First-principles data

formula  system  theory  remark  ΔE_B(Ga 1s, initial state) with respect to the pristine-film Ga average [eV]  initial-state ΔBE(Ga 1s) vs. the same atom without the defect [eV]
Ga2O3 (amorphous)  Ga atom (bonded to 4 O; 3.05 Å from the defect) at interstitial H (charge -1; as H on metal; nearest metals Ga at 1.6 Å, Ga at 2.3 Å, Ga at 3.0 Å, Ga at 3.1 Å and Ga at 3.2 Å)  r2SCAN  not checked against measurements; a learned potential made the glass; usually not the lowest form at this charge; without the cell's charged background, about 0.2 eV higher per unit of positive charge; with the core hole its sign may differ  -0.02  0.39
amorphous Ga-Zn-O with Ga:Zn = 2:1  Ga atom (bonded to 4 O; 3.96 Å from the defect) at interstitial H (charge +1; as a hydroxyl; nearest metals Ga at 2.3 Å, Ga at 2.6 Å, Ga at 2.7 Å, Ga at 3.1 Å and Ga at 3.3 Å)  r2SCAN  not checked against measurements; a learned potential made the glass; includes a lasting rearrangement of the glass; without the cell's charged background, about 0.2 eV higher per unit of positive charge; with the core hole its sign may differ  -0.07  0.06
a-InGaZnO (In:Ga:Zn = 1:3:2)  Ga atom (bonded to 5 O; to 4 O without the defect; 3.62 Å from the defect) at interstitial H (charge -1; as H on metal; nearest metals Zn at 1.8 Å, In at 2.0 Å, Zn at 2.0 Å, Ga at 3.1 Å and Zn at 3.6 Å)  r2SCAN  not checked against measurements; a learned potential made the glass; usually not the lowest form at this charge; includes a lasting rearrangement of the glass; without the cell's charged background, about 0.2 eV higher per unit of positive charge; with the core hole its sign may differ  -0.29  -0.48
a-InGaZnO (In:Ga:Zn = 2:1:3)  Ga atom (bonded to 5 O; 3.93 Å from the defect) at an O vacancy holding two H (charge 0; as two H on metals; the missing O was bonded to 4 In; nearest metals In at 2.2 Å, In at 2.3 Å, In at 2.4 Å, In at 2.8 Å and Zn at 3.0 Å)  r2SCAN  not checked against measurements; a learned potential made the glass; with the core hole its sign may differ  -0.24  -0.04
a-InGaZnO (In:Ga:Zn = 1:2:1)  Ga atom (bonded to 5 O; to 6 O without the defect; 2.36 Å from the defect) at an O vacancy holding two H (charge +2; as one H on metal and a hydroxyl; the missing O was bonded to 2 Ga and 1 Zn; nearest metals Ga at 1.7 Å, Zn at 2.1 Å, Ga at 2.9 Å, Ga at 3.1 Å and Zn at 3.3 Å)  r2SCAN  not checked against measurements; a learned potential made the glass; includes a lasting rearrangement of the glass; without the cell's charged background, about 0.2 eV higher per unit of positive charge; with the core hole its sign may differ  0.09  0.29
amorphous Ga-Zn-O with Ga:Zn = 5:1  Ga atom (with a share of the trapped electrons; neighbours O at 1.89, 1.90, 1.95 and 2.10 Å; nearest metal Ga at 2.38 Å; 1.45 Å from the defect) at an O vacancy with one H 3.9 Å away (charge -1; as H on metal; the missing O was bonded to 2 Ga and 2 Zn; the metals nearest to the vacant site are Ga at 1.4 Å, Ga at 1.7 Å, Ga at 2.1 Å, Ga at 3.0 Å and Ga at 3.6 Å)  r2SCAN  not checked against measurements; a learned potential made the glass; metals trap two of the electrons; without the cell's charged background, about 0.2 eV higher per unit of positive charge; with the core hole its sign may differ  -0.43  -0.41
reduced-density amorphous InGaZnO4 (ρ = 5.24 g cm⁻³)  Ga atom (bonded to 4 O; 2.92 Å from the defect) at interstitial H (charge -1; as a hydroxyl; nearest metals Zn at 2.5 Å, Zn at 2.6 Å, In at 2.8 Å, Ga at 2.9 Å and Zn at 3.1 Å)  r2SCAN  not checked against measurements; a learned potential made the glass; the structure isn't a minimum in HSE06; metals trap two of the electrons, and in HSE06 such forms are almost never as stable as charge +1; without the cell's charged background, about 0.2 eV higher per unit of positive charge; with the core hole its sign may differ  0.27  0.08
amorphous In-Ga-O with In:Ga = 1:2  Ga atom (bonded to 5 O; 3.20 Å from the defect) at an O vacancy holding one H (charge -1; as H on metal; the missing O was bonded to 1 In and 2 Ga; nearest metals Ga at 1.6 Å, In at 1.7 Å, Ga at 2.1 Å, Ga at 3.2 Å and Ga at 3.8 Å)  r2SCAN  not checked against measurements; a learned potential made the glass; metals trap two of the electrons, and in HSE06 such forms are almost never as stable as charge +1; without the cell's charged background, about 0.2 eV higher per unit of positive charge; with the core hole its sign may differ  0.08  -0.05
amorphous Ga-Zn-O with Ga:Zn = 1:1  Ga atom (bonded to 5 O; 3.49 Å from the defect) at an O vacancy holding two H (charge +2; as one H on metal and a hydroxyl; the missing O was bonded to 2 Ga and 1 Zn; nearest metals Ga at 1.5 Å, Zn at 2.4 Å, Ga at 2.5 Å, Zn at 3.1 Å and Zn at 3.3 Å)  r2SCAN  not checked against measurements; a learned potential made the glass; without the cell's charged background, about 0.2 eV higher per unit of positive charge; with the core hole its sign may differ  0.18  0.11
amorphous In-Ga-O with In:Ga = 1:1  Ga atom (bonded to 4 O; 3.17 Å from the defect) at an O vacancy (charge +2; the missing O was bonded to 2 In and 2 Ga; nearest metals Ga at 2.0 Å, Ga at 2.1 Å, In at 2.4 Å, In at 2.5 Å and Ga at 3.2 Å)  r2SCAN  not checked against measurements; a learned potential made the glass; without the cell's charged background, about 0.2 eV higher per unit of positive charge; with the core hole its sign may differ  -0.16  0.06
a-InGaZnO (In:Ga:Zn = 2:1:1)  Ga atom (bonded to 4 O; 3.69 Å from the defect) at an O vacancy with one H 2.3 Å away (charge -1; as H on metal; the missing O was bonded to 1 In, 1 Ga and 1 Zn; the metals nearest to the vacant site are Ga at 1.6 Å, In at 1.8 Å, Zn at 2.6 Å, Zn at 2.9 Å and Ga at 3.4 Å)  r2SCAN  not checked against measurements; a learned potential made the glass; metals trap two of the electrons, and in HSE06 such forms are almost never as stable as charge +1; without the cell's charged background, about 0.2 eV higher per unit of positive charge; with the core hole its sign may differ  0.05  -0.08
a-InGaZnO (In:Ga:Zn = 2:3:1)  Ga atom (bonded to 5 O; 3.75 Å from the defect) at an O vacancy holding two H (charge 0; as two H on metals; the missing O was bonded to 1 In and 2 Ga; nearest metals Ga at 1.8 Å, In at 2.2 Å, Ga at 2.4 Å, Ga at 3.4 Å and Ga at 3.8 Å)  r2SCAN  not checked against measurements; a learned potential made the glass; with the core hole its sign may differ  -0.49  -0.03